According to DFT-PBE, HfSiO₄ (hafnium orthosilicate) (space group Cmmm) (remark: doubtful: it includes the strain energy of another functional's geometry) has an energy of formation of -2.88 eV per atom. Experiment gives HfSiO4 (hafnon (zircon structure), I41/amd) a formation enthalpy of -2050.6 kJ/mol (298 K, drop solution calorimetry).

At the MACE-MPA-0 (machine-learned potential) level, lead substituting for bismuth in rhombohedral BiAlO₃ (space group R3c) (1 out of 8) shows a substitution energy of 0.66 eV.